amorphous InGaZnO4 (cooled at 270 K/ps), Ga atom (neighbours O at 1.83, 1.87, 1.89 and 1.91 Å; nearest metal In at 2.79 Å; 3.52 Å from the defect) at interstitial H (charge +1; as a hydroxyl; nearest metals In at 2.7 Å, Zn at 2.8 Å, In at 2.8 Å, In at 3.1 Å and In at 3.1 Å); r2SCAN (remark: such values missed their lab check; a learned potential made the glass; includes a lasting rearrangement of the glass); gallium-71 quadrupolar coupling C_Q 17.8 MHz; electric field gradient asymmetry parameter 0.43